First-principles data

| crystal | space group | case | method | remark | result |
|---|---|---|---|---|---|
| Zn3GeTe2F6 | C2, no. 5 | - | WC | doubtful: it includes the strain energy of another functional's geometry | ΔEf -1.67 eV atom⁻¹ |
| HfMnPd6 | P4/mmm, no. 123 | point defect Pd_Mn^{0}, 32-atom supercell, elemental reference states | PBEsol | - | formation energy E_f 0.84 eV |
| Zn4SeTe3 | P-43m, no. 215 | - | HSE06 | - | calculated largest spacing between adjacent energy levels near the Fermi level 2.036 eV; calculated energy gap between occupied and unoccupied states 2.036 eV |
| monoclinic Cu2SiS3 | - | point defect Cr_Cu (site 1 of 2), 25% Cr doping | HSE06 | - | a 6.411 Å; unit-cell parameter b 11.43 Å; cell parameter along the c axis 6.285 Å; mean distance between the dopant and its 4 nearest neighbours 2.454 Å; change in average atomic volume 3.377 % |
| Pt2Ni3 (110) | I4/mmm, no. 139 | film 5.7 angstroms in thickness | HSEsol | doubtful: the cells may be in different spin or electronic states, so their differences needn't come from the stated change | density of states within about 0.2 eV of the Fermi energy 0.299 states/eV per atom; spin polarisation of the electronic states near the Fermi level -25.72 %; maximum site-projected spin moment 1.295 Bohr magnetons |
| B2 VRu | Pm-3m | (110) surface, 12.6 Å film | rVV10 | doubtful: it includes the strain energy of another functional's geometry | surface energy 2.49 J/m^2 |
| CuAl4 (0001) | R-3m, no. 166 | film 11.1 angstroms in thickness | PET-OMAD-S (machine-learned potential) | - | surface energy 0.86 J/m^2 |
| Ta8Rh | - | (110) thin film, ~14 Å thick, outermost Ta replaced by V | PBEsol | - | magnetization M 0.18 Bohr magnetons per atom |
| Mg3TiRh4 | P4/mmm | - | HSE06 | - | density of states within about 0.4 eV of the Fermi energy 0.313 states/eV per atom |
| Ni3Al3Ga | R-3m | - | PBEsol+DMFT | - | largest persistent d-electron local moment in the paramagnet 0.041 Bohr magnetons; max. instantaneous d moment 0.932 Bohr magnetons; quasiparticle mass enhancement 1.117 |
| Fe4CoAl5 | P4/mmm, no. 123 | point defect V_Al^{0} (site 2 of 3), 40-atom supercell | r2SCAN | - | spin polarisation of the electronic states near the Fermi level -44.65 %; total spin moment ms of the cell 17.48 Bohr magnetons; maximum site-projected spin moment 2.465 Bohr magnetons |
| Ti2NbAl9 | Immm | - | r²SCAN+rVV10+SOC | - | density of states within about 0.4 eV of the Fermi energy 0.345 states/eV per atom |
| KSnFI2 | P21/m, no. 11 | point defect Br_I (5-fold site), substituted fraction x = 1/12 | r²SCAN+D3(BJ)-ATM | doubtful: it includes the strain energy of another functional's geometry | energy of substitution -0.41 eV |
| Ca2SnO4 | Pbam, no. 55 | - | LDA | doubtful: it includes the strain energy of another functional's geometry | ΔEf -2.94 eV atom⁻¹ |
| InGaAlP3 | Cmc21 | - | GAM | - | conduction-band effective mass 0.24 m_e |
| Ti4IrAu | P4/mmm | (110) surface, 8.6 Å film | PET-OMAD-S (machine-learned potential) | - | surface energy 1.93 J/m^2 |
| HfPd2Te6 | P-3m1, no. 164 | point defect Pt_Pd, substituted fraction x = 1/8 | HSE06+D3(BJ) | - | density of states within about 0.4 eV of the Fermi energy 0.342 states/eV per atom |
| YbCd2 (10-10) | P63/mmc, no. 194 | film 15.4 angstroms in thickness | HSE06 | - | work function φ 3.20 eV |
| HfZrSnS6 | R3, no. 146 | - | r²SCAN+D3(BJ) | - | volume per atom 22.9 Å^3/atom |
| GaBiTe2 (10-10) | R-3m, no. 166 | film 5.1 angstroms in thickness | LDA | - | ionisation energy 4.60 eV |
| Au5Al2 | P-1 | Sn substituting for Al, 1 in 8 | PBEsol | - | density of states within about 0.4 eV of the Fermi energy 0.264 states/eV per atom |
| Ir5Ge7 | I4mm | neutral Ir-on-Ge antisite (site 3 of 3), 36-atom cell | r2SCAN | - | density of states within about 0.4 eV of the Fermi energy 0.361 states/eV per atom |
| Ag2SiTe3 (010) | Cc, no. 9 | film 6.6 angstroms in thickness | HISS+SOC | - | calculated band gap 0.65 eV |
| CaTi2O4-type MgAl2O4 | - | point defect Ga_Al, substituted fraction x = 1/20 | GW (G₀W₀@r²SCAN) | - | calculated largest spacing between adjacent energy levels near the Fermi level 8.020 eV; calculated energy gap between occupied and unoccupied states 8.020 eV |
| La2Ni3Si2 (001) | C2/m, no. 12 | film 11.9 angstroms in thickness | HSE06 | - | density of states within about 0.2 eV of the Fermi energy 0.476 states/eV per atom |
| CoNi5S8 | I-4m2, no. 119 | point defect V_S^{0} (next to 4 Ni), 28-atom supercell | HSE06 | - | density of states within about 0.4 eV of the Fermi energy 0.292 states/eV per atom |
| Sr2MnRh4Sb3 | P-4m2 | Bi substituting for Sb (4-fold site), 16.7% Bi | LDA | not the ground state | density of states within about 0.4 eV of the Fermi energy 0.705 states/eV per atom; spin polarisation of the electronic states near the Fermi level -4.50 %; total spin moment ms of the cell 7.968 Bohr magnetons; maximum site-projected spin moment 3.793 Bohr magnetons |
| Ba2Bi2O2Se3 | C2/m, no. 12 | point defect Sn_Bi, substituted fraction x = 1/6 | PBEsol | doubtful | energy of substitution 0.28 eV |
| Sc2Fe3Ir | R-3m, no. 166 | point defect V_Sc^{0}, 24-atom supercell, elemental reference states | MACE-MPA-0 (machine-learned potential) | - | formation energy E_f 3.19 eV |
| AgCd2GaO4 (100) | I-42m, no. 121 | film 10.2 angstroms in thickness | r²SCAN+D3(BJ) | doubtful: it includes the strain energy of another functional's geometry | surface energy 1.38 J/m^2 |
| MgAu2Ga (10-10) | P63/mmc, no. 194 | film 3.8 angstroms in thickness | LDA | doubtful | density of states within about 0.2 eV of the Fermi energy 0.330 states/eV per atom |
| ScZr4N5 | I4/m, no. 87 | - | PBEsol | - | ΔEf -1.99 eV atom⁻¹ |